KGaH2 [Cmcm] by PET-OMAD-S (machine-learned potential) (remark: without LO-TO splitting) => highest zone-center phonon 1589 cm-1